Calculated properties

YSc2Se4 [Cmcm] / r2SCAN / interband ε2 (3 eV): 3.7 / interband ε2 (5 eV): 9.1
Pd-Au-Sn compound Pd15AuSn4 [P4/mmm] / r2SCAN / interband ε2 (3 eV): 12 / interband ε2 (5 eV): 5.6
Mg-Ru-Pd-Sn compound Mg3RuPd2Sn3 [P-62m] / r2SCAN / interband ε2 (0.5 eV): 75 / interband ε2 (0.75 eV): 43 / interband ε2 (1 eV): 23 / interband ε2 (1.25 eV): 22 / interband ε2 (1.5 eV): 22 / interband ε2 (2 eV): 12
Sr-La-Cu compound SrLaCu4 [Pmmm] / r2SCAN / interband ε2 (3 eV): 9.1 / interband ε2 (5 eV): 3.7
Mg3Pd2Ga [P4/mmm] / r2SCAN / interband ε2 (0.5 eV): 103 / interband ε2 (0.75 eV): 62 / interband ε2 (1 eV): 31 / interband ε2 (1.25 eV): 21 / interband ε2 (1.5 eV): 14 / interband ε2 (2 eV): 17
platinum nickel silicide (Pt2NiSi) [Fmmm] / r2SCAN / interband ε2 (3 eV): 16 / interband ε2 (5 eV): 8.8
Sc-Ti-Ni compound ScTi2Ni2 [P4/mbm] / r2SCAN / interband ε2 (3 eV): 18 / interband ε2 (5 eV): 8.1
lanthanum palladium gold germanide (La2Pd4AuGe3) [P-4m2] / r2SCAN / interband ε2 (3 eV): 8.6 / interband ε2 (5 eV): 7.2
Sc-Cu-Zn compound ScCu3Zn9 [C2/m] / r2SCAN / interband ε2 (0.5 eV): 125 / interband ε2 (0.75 eV): 71 / interband ε2 (1 eV): 38 / interband ε2 (1.25 eV): 28 / interband ε2 (1.5 eV): 25 / interband ε2 (2 eV): 15
RhBi3 [Pnma] / r2SCAN+rVV10 / interband ε2 (3 eV): 20 / interband ε2 (5 eV): 6.8
Y2TaRu5Si2 [P4/mbm] / r2SCAN / interband ε2 (0.5 eV): 26 / interband ε2 (0.75 eV): 14 / interband ε2 (1 eV): 14 / interband ε2 (1.25 eV): 21 / interband ε2 (1.5 eV): 19 / interband ε2 (2 eV): 17
Y-Ir-Sn compound Y4Ir7Sn6 [Im-3m] / r2SCAN / interband ε2 (0.5 eV): 32 / interband ε2 (0.75 eV): 12 / interband ε2 (1 eV): 9.9 / interband ε2 (1.25 eV): 12 / interband ε2 (1.5 eV): 13 / interband ε2 (2 eV): 27
LiVTe2 [C2/m] / r2SCAN / interband ε2 (0.5 eV): 7.9 / interband ε2 (0.75 eV): 11 / interband ε2 (1 eV): 10 / interband ε2 (1.25 eV): 4.6 / interband ε2 (1.5 eV): 3.8 / interband ε2 (2 eV): 5.7
Ca-Ni-Ga compound CaNi5Ga7 [Imm2] / r2SCAN / interband ε2 (3 eV): 15 / interband ε2 (5 eV): 10
LaSc2Ir2 [I4/mmm] / r2SCAN / interband ε2 (3 eV): 16 / interband ε2 (5 eV): 9.3
Ba-Zn-Ga compound BaZn2Ga [R-3m] / r2SCAN / interband ε2 (3 eV): 12 / interband ε2 (5 eV): 5.2